Calculated properties

[LDA] Sc3InN4 (Cmmm) (remark: doubtful: it includes the strain energy of another functional's geometry): energy relative to the ordered P2/m structure = 2.168 meV/atom
[PBEsol] TaNbO5 (Cm): energy relative to the ordered P2/m structure = -0.264 meV/atom
[TPSS] Y2GaAlN4 (Imma), Imma order with 62% unlike pairs (remark: doubtful: it includes the strain energy of another functional's geometry): energy relative to the ordered P2/m structure = 64.55 meV/atom
[PBEsol+D3] BiSbTe3 (P21/m) (remark: doubtful: it includes the strain energy of another functional's geometry): energy relative to the ordered P2/m structure = -0.454 meV/atom
[rev-vdW-DF2] ScInAl2N4 (Imma), Imma order with 62% unlike pairs (remark: doubtful: it includes the strain energy of another functional's geometry): energy relative to the ordered P2/m structure = 59.53 meV/atom
[PBE] Zn2MgO3 (P-3m1, No. 164): energy relative to the ordered P2/m structure = 1.739 meV/atom
[WC] ordered Ta0.5Nb0.5W (Pm, No. 6) (remark: doubtful: it includes the strain energy of another functional's geometry): energy relative to the ordered P2/m structure = -1.681 meV/atom
[SCAN] MoW2Nb (Pm, No. 6) (remark: doubtful: it includes the strain energy of another functional's geometry): energy relative to the ordered P2/m structure = -0.038 meV/atom